Computed values

crystal; space group; system; method; remark; result
4H-SiC; P6_3mc, No. 186; point defect Ni_C, substitutional site 2a, coordination number 4 with Si ligands, mean bond length at the site 1.89 Å; DFT-r2SCAN; this charge state isn't settled; "Bader charge of the Ni atom (defect charge 0) -1.88 e; Bader charge of the Ni atom (defect charge -1) -2.22 e"
tetragonal BaTiO3; P4mm; Ni on Ba's site; DFT-r2SCAN; "the perfect host is probably unstable at 0 K; this charge state isn't settled"; Bader charge of the Ni atom (defect charge 0) 1.02 e
zincblende ZnTe; -; point defect Ni_Zn; r2SCAN+rVV10; -; "Bader charge of the Ni atom (defect charge 0) 0.42 e; Bader charge of the Ni atom (defect charge -1) 0.22 e; Bader charge of the Ni atom (defect charge -2) -0.07 e"
2H-WSe2; P6_3/mmc, No. 194; point defect Ni_W; r2SCAN+rVV10; -; "Bader charge of the Ni atom (defect charge +1) 0.39 e; Bader charge of the Ni atom (defect charge -1) 0.37 e"
cubic CdS; F-43m, No. 216; point defect Ni_Cd; DFT-r2SCAN; -; "Bader charge of the Ni atom (defect charge +1) 0.91 e; Bader charge of the Ni atom (defect charge 0) 0.89 e"
alpha-GeTe; R3m, No. 160; point defect Ni_Ge; r2SCAN+rVV10; -; "Bader charge of the Ni atom (defect charge 0) 0.46 e; Bader charge of the Ni atom (defect charge -2) -0.04 e"
wurtzite AlN; -; point defect Ni_Al; DFT-r2SCAN; -; "Bader charge of the Ni atom (defect charge +2) 1.21 e; Bader charge of the Ni atom (defect charge +1) 1.21 e; Bader charge of the Ni atom (defect charge 0) 1.19 e; Bader charge of the Ni atom (defect charge -1) 1.02 e; Bader charge of the Ni atom (defect charge -2) 0.54 e"
anatase TiO2; -; point defect Ni_Ti; DFT-r2SCAN; -; "Bader charge of the Ni atom (defect charge +3) 1.62 e; Bader charge of the Ni atom (defect charge +2) 1.58 e; Bader charge of the Ni atom (defect charge 0) 1.63 e; Bader charge of the Ni atom (defect charge -1) 1.55 e; Bader charge of the Ni atom (defect charge -2) 1.38 e"
(110)-oriented NiF2 surface; -; top Ni atom (originally bonded to 5 F) carrying 2 CH3 (the surface has 2 F fewer), cell area 1.20 nm²; r2SCAN+rVV10; includes a rearrangement of the surface; "Bader charge of the Ni atom 0.77 e; total Bader charge of the ligands -0.21 e; outward displacement of the Ni atom 0.11 Å; length of the Ni atom's shortest bond to the surface 1.97 Å; number of the Ni atom's remaining bonds to the surface 2"
tausonite (TiSrO3); -; point defect Ni_Sr; DFT-r2SCAN; -; "Bader charge of the Ni atom (defect charge +2) 1.48 e; Bader charge of the Ni atom (defect charge +1) 1.38 e; Bader charge of the Ni atom (defect charge -1) 0.76 e"
bare NiO(100); -; top Ni atom (originally bonded to 5 O) carrying 2 hfac (the surface has 2 H on its O atoms), 1.38 nm² cell; r2SCAN+rVV10; crowded by its periodic images; "Bader charge of the Ni atom 1.30 e; total Bader charge of the ligands -1.65 e; outward displacement of the Ni atom 2.04 Å; length of the Ni atom's shortest bond to the surface 1.96 Å; number of the Ni atom's remaining bonds to the surface 1"
diamond-cubic Ge; -; point defect Ni_Ge; DFT-r2SCAN; -; "Bader charge of the Ni atom (defect charge 0) -0.19 e; Bader charge of the Ni atom (defect charge -1) -0.20 e; Bader charge of the Ni atom (defect charge -2) -0.30 e"
zinc-blende AlAs; F-43m; Ni on Al's site; DFT-r2SCAN; -; "Bader charge of the Ni atom (defect charge -1) 0.41 e; Bader charge of the Ni atom (defect charge -2) 0.22 e"
orthorhombic GeSe; -; point defect Ni_Ge; r2SCAN+rVV10; -; "Bader charge of the Ni atom (defect charge 0) 0.62 e; Bader charge of the Ni atom (defect charge -1) 0.38 e; Bader charge of the Ni atom (defect charge -2) 0.05 e"
monoclinic As2Se3; C2/m, No. 12; point defect Ni_i; r2SCAN+rVV10; -; "Bader charge of the Ni atom (defect charge +2) 0.67 e; Bader charge of the Ni atom (defect charge +1) 0.36 e; Bader charge of the Ni atom (defect charge 0) 0.21 e"
(10-14)-oriented NiCl2 surface; -; top Ni atom (originally bonded to 5 Cl) carrying 2 CH3CN, cell area 1.44 nm²; r2SCAN+rVV10; -; "Bader charge of the Ni atom 1.25 e; total Bader charge of the ligands 0.14 e; outward displacement of the Ni atom 1.00 Å; length of the Ni atom's shortest bond to the surface 2.22 Å; number of the Ni atom's remaining bonds to the surface 2"
orthorhombic GeAsSe; Pnna, No. 52; point defect Ni_i; r2SCAN+rVV10; -; "Bader charge of the Ni atom (defect charge +1) 0.38 e; Bader charge of the Ni atom (defect charge 0) 0.03 e"
3R-MoS2; R3m, No. 160; point defect Ni_Mo; r2SCAN+rVV10; -; "Bader charge of the Ni atom (defect charge +1) 0.58 e; Bader charge of the Ni atom (defect charge 0) 0.58 e"
GeSi3; P-4m2; Ni on Si's site, an ordered alloy, on the 1c site with 4 Si neighbours at a mean 2.36 Å; DFT-r2SCAN; may be far off, from a poor partition; "Bader charge of the Ni atom (defect charge 0) -0.66 e; Bader charge of the Ni atom (defect charge -1) -0.68 e"
zincblende AlP; -; point defect Ni_i; DFT-r2SCAN; -; "Bader charge of the Ni atom (defect charge +2) 0.37 e; Bader charge of the Ni atom (defect charge +1) 0.19 e; Bader charge of the Ni atom (defect charge 0) -0.06 e"